At the ωB97X-D3(BJ) level, gaseous CrO2Me2 (name: dimethyldioxochromium) shows a distance from the chromium centre to a ligand oxygen atom of 1.543 Å, a distance from the chromium centre to a ligand carbon atom of 1.964 Å, an angle C-Cr-C of 113 degrees, a C–Cr–O interatomic angle of 108 degrees and an angle O-Cr-O of 113 degrees.
According to ωB97X-D3(BJ), gaseous CrOCl (name: chlorooxochromium) has a distance between the chromium and oxygen atoms of 1.572 Å, a distance between the chromium and chlorine atoms of 2.170 Å and a Cl–Cr–O interatomic angle of 138 degrees.
At the ωB97X-D3(BJ) level, gaseous Cr(OH) (name: hydroxochromium) shows a distance between the chromium and oxygen atoms of 1.832 Å.
At the ωB97X-D3(BJ) level, gaseous Cr(acac)2⁺ (quartet, cation of: bis(acetylacetonato)chromium) shows a distance from the chromium centre to a ligand oxygen atom of 1.860 Å, a smallest angle subtended at chromium by two bonded oxygen atoms of 91 degrees and a largest ∠O–Cr–O of 122 degrees.
At the ωB97X-D3(BJ) level, gaseous CrO2(NH2)2⁻ (doublet, anion of: diamidodioxochromium) shows a distance from the chromium centre to a ligand oxygen atom of 1.591 Å, a distance from the chromium centre to a ligand nitrogen atom of 1.913 Å, an angle N-Cr-N of 94 degrees, a smallest nitrogen–chromium–oxygen angle of 108 degrees, a widest angle at chromium between Cr–N and Cr–O bonds of 113 degrees and an angle O-Cr-O of 118 degrees.
According to ωB97X-D3(BJ), gaseous CrOBr3 (name: tribromooxochromium) has a distance between the chromium and oxygen atoms of 1.510 Å, a shortest center-to-ligand Cr-Br distance of 2.245 Å, a longest Cr–Br distance from the central atom to a ligand of 2.264 Å, a smallest angle subtended at chromium by two bonded bromine atoms of 104 degrees, a largest ∠Br–Cr–Br of 115 degrees and a smallest bromine–chromium–oxygen angle of 105 degrees.
At the ωB97X-D3(BJ) level, gaseous CrO2I2 (name: diiododioxochromium) shows a distance from the chromium centre to a ligand oxygen atom of 1.532 Å, a distance from the chromium centre to a ligand iodine atom of 2.441 Å, an angle I-Cr-I of 111 degrees, an I–Cr–O interatomic angle of 109 degrees and an angle O-Cr-O of 110 degrees.
According to ωB97X-D3(BJ), gaseous CrO2F2⁺ (doublet, cation of: difluorodioxochromium) has a distance from the chromium centre to a ligand oxygen atom of 1.583 Å, a distance from the chromium centre to a ligand fluorine atom of 1.648 Å, an angle F-Cr-F of 115 degrees, a F–Cr–O interatomic angle of 111 degrees and an angle O-Cr-O of 97 degrees.
At the ωB97X-D3(BJ) level, gaseous CrOCl4⁺ (doublet, rearranged, cation of: tetrachlorooxochromium) shows a distance between the chromium and oxygen atoms of 1.501 Å and a closest Cr-Cl distance of 2.060 Å.